DFT results

crystal  space group  case  theory  result
Ti3Mg2  R-3m  -0.8% biaxial strain in the (0001) plane  EAM (force field)  energy relative to the unstrained structure 1.697 meV per atom; half-trace of the in-plane stress tensor (compression negative) -1.788 GPa
CuNa2As  Cmcm, No. 63  ε_[001] = -1%, uniaxial  SevenNet-l3i5 (machine-learned potential)  energy relative to the unstrained structure 0.246 meV per atom; stress along the uniaxial loading direction (positive for tension) -0.370 GPa
Mg2AsP7  P1  +1% biaxial strain in the (001) plane  PET-MAD-S 1.6 (machine-learned potential)  energy relative to the unstrained structure 1.357 meV per atom; half-trace of the in-plane stress tensor (compression negative) 1.067 GPa
Cs2H2FCl3  Fmm2, No. 42  ε_[100] = -2.4%, uniaxial  PET-OMat-S (machine-learned potential)  energy relative to the unstrained structure 0.701 meV per atom; stress along the uniaxial loading direction (positive for tension) -0.337 GPa
WZ InAs  -  ε_[11-20] = -1%, uniaxial  r2SCAN+D3(BJ)-ATM+SOC  energy relative to the unstrained structure 0.701 meV per atom; stress along the uniaxial loading direction (positive for tension) -0.798 GPa
alpha-Sb2Te3  -  uniaxial strain ∥ [1-100]: +1.6%, transverse dimensions constant  optB88-vdW  energy relative to the unstrained structure 1.833 meV per atom; stress along the uniaxial loading direction (positive for tension) 1.093 GPa
NbGaO4  C2/m, No. 12  ε_biax = +0.75% in the (001) plane  DFT (PBEsol)  energy relative to the unstrained structure 1.456 meV per atom; half-trace of the in-plane stress tensor (compression negative) 2.483 GPa
AlZnAsSe  R3m, No. 160  ε_biax = -0.5% in the (0001) plane  r2SCAN meta-GGA  energy relative to the unstrained structure 0.581 meV per atom; half-trace of the in-plane stress tensor (compression negative) -0.771 GPa